a-Al2O3 (7.2 OH/nm²), surface Al atom (bonded to 5 O, and to N of the adsorbate; 1.9 Å below the adsorbate-free surface's top heavy atom) beside intact adsorbed NH3, coverage 0.90 per nm²
functional: HSE06 ΔSCF on r2SCAN+rVV10 geometries
remark: one small patch, and a learned potential made the glass; the surface is metastable, as it has a lower form
core-level Al 2p3/2 binding-energy shift (relative to the substrate's own line): 0.65 eV

an isolated pair of neutral K and Zr atoms, lowest electronic state found, head-on collision, by centre-of-mass energy
functional: scalar-relativistic MP2
remark: not checked against measurements
distance of closest approach (at 1 eV): 2.342 Å
distance of closest approach (at 3 eV): 2.027 Å
distance of closest approach (at 10 eV): 1.695 Å
distance of closest approach (at 30 eV): 1.395 Å
distance of closest approach (at 100 eV): 1.074 Å
distance of closest approach (at 300 eV): 0.814 Å

Te-substituted anatase TiO2 (3 Te on Ti sites per 8 formula units), one quasi-random cell, stress-free, space group P1
functional: HSE06 on r2SCAN+rVV10 geometries
remark: not checked against measurements; the anatase cell is partly reconstructed
calculated band gap: 3.88 eV

Si3N4 on the polar faces of GaN, N atom (bonded to 3 Si at 1.69 to 2.14 Å; 2.7 Å from the defect's centre; 3.4 Å into the amorphous Si3N4 from the interface at the Ga face (0001) of GaN) at an N vacancy (charge -1; 3.7 Å into the amorphous Si3N4 from the interface at the Ga face (0001) of GaN) in a stack
functional: r2SCAN ΔSCF on HSE06 geometries
remark: atoms' shifts narrowly missed their lab check; one small model of the interface; includes a wider rearrangement of the stack; atoms move off their sites; includes this model's interface dipole; not converged with the cell's size
core-level N 1s binding-energy shift (relative to the mean line inside the GaN without the defect): -1.31 eV

amorphous InGaZnO4, O atom (bonded to 2 In and 2 Zn at 1.96 to 2.30 Å), defect-free, quenched sample 4
functional: r2SCAN with semicore states
remark: such values missed their lab check; a learned potential made the glass
quadrupole coupling C_Q of ¹⁷O: -3.16 MHz

non-crystalline In–Ga–Zn oxide with [In]:[Ga]:[Zn] = 2:1:3, O atom (bonded to 1 In, 1 Ga and 2 Zn; 3.04 Å from the defect) at an O vacancy holding one H (charge -1; as H on metal; the missing O was bonded to 1 In, 2 Ga and 1 Zn; nearest metals Ga at 1.3 Å, In at 1.7 Å, Zn at 2.7 Å, Ga at 3.1 Å and Zn at 3.3 Å)
functional: LAK on r2SCAN geometries
remark: such values missed their lab check; a learned potential made the glass; metals trap two of the electrons, and in HSE06 such forms are almost never as stable as charge +1; the sign means little, as η is near 1
quadrupole coupling C_Q of ¹⁷O: -2.68 MHz

clean Mo(110) surface, reaction Ru(tmm)(CO)3 → Ru(tmm)(CO)2* + CO* (Ru(tmm)(CO)3 = tricarbonyl(trimethylenemethane)ruthenium) at a full inhibitor layer of aniline (bound by aniline → C6H6N* + ½ H2; 2.6 per nm²), less one molecule per cell,, 1.54 nm² cell
functional: rev-vdW-DF2//r2SCAN+rVV10
remark: not checked against measurements
reaction energy (from the separated reactants to the adsorbed products): -3.65 eV

scission of CH3C* into CH2C* and H* on the (100) face of the δ phase of Ni2Si terminated by Ni (axes b < a < c)
functional: harmonic transition-state theory on RPBE//rev-vdW-DF2
log10 of the forward rate constant in s⁻¹ (200 °C): 8.6
log10 of the forward rate constant in s⁻¹ (300 °C): 9.4
log10 of the forward rate constant in s⁻¹ (400 °C): 10.0
log10 of the backward rate constant in s⁻¹ (300 °C, per site at unit coverages): 8.6

gaseous InCl2(OPh), name: dichloro(phenoxo)indium
functional: binary-encounter-Bethe (BEB) theory on Hartree-Fock orbitals with an ωB97M-V threshold
remark: not checked against measurements
peak total electron-impact ionization cross section: 22.6 Å²
electron energy at the peak of the ionization cross section: 78 eV

pair of neutral P and Cl atoms in vacuum, lowest electronic state found, classical scattering by the repulsive part of the potential, by centre-of-mass energy
functional: scalar-relativistic PBE0
remark: not checked against measurements
momentum-transfer cross section (at 100 eV): 3.23 Å²
momentum-transfer cross section (at 300 eV): 1.77 Å²
momentum-transfer cross section (at 1000 eV): 0.772 Å²
momentum-transfer cross section (at 3000 eV): 0.326 Å²

non-crystalline In–Ga–Zn oxide with [In]:[Ga]:[Zn] = 4:2:3, O atom (bonded to 2 In, 1 Ga and 1 Zn at 2.00 to 2.23 Å), defect-free, quenched sample 2
functional: HSE06 on r2SCAN geometries
remark: such values missed their lab check; a learned potential made the glass; the sign means little, as η is near 1
quadrupole coupling C_Q of ¹⁷O: -2.30 MHz

the reaction Ti(CH3CH(CH3)O)3(CH3C(CH3)O)* → Ti(CH3CH(CH3)O)3* + CH3C(CH3)O* on Al-terminated Al3Ti(110)
functional: RPBE//rev-vdW-DF2
remark: this method puts whole depositions too far uphill
reaction energy (each species adsorbed separately): 0.08 eV

dissociative ionization of gaseous Co(CO)2(NO) to Co(CO)2⁺ + NO + 2e⁻ by electron impact
functional: CCSD(T)//ωB97X-D3(BJ)
remark: not checked against measurements; a large triples correction
thermochemical threshold energy at 0 K: 8.90 eV

tetragonal polymorph of ZrO2 (P42/nmc) with 3.12% of its cation sites taken by Zn and 3.12% by W, stress-free, one quasi-random Zr30ZnWO64 cell
functional: r2SCAN+rVV10
density: 6.172 g/cm³
effective polar phonon frequency: 205 cm-1

gas-phase insertion reaction of SiH2 with SiCl(CH3)3 giving CH3Si(CH3)2SiH2Cl
functional: ωB97M-V//ωB97X-D3(BJ)
remark: this method missed its lab check on activation energies
activation enthalpy at 298 K (from separated reactants, singlet path): -5.7 kJ/mol

wurtzite Ga0.75Sc0.25N with Al on 8.33% of the cation sites, stress-free, one quasi-random Ga32Sc12Al4N48 cell, single domain
functional: r2SCAN+rVV10
remark: not checked against measurements
piezoelectric constant e33: 1.60 C/m²
piezoelectric constant e31: -0.55 C/m²
piezoelectric constant e15: -0.27 C/m²
piezoelectric constant e31,f of a clamped film: -1.28 C/m²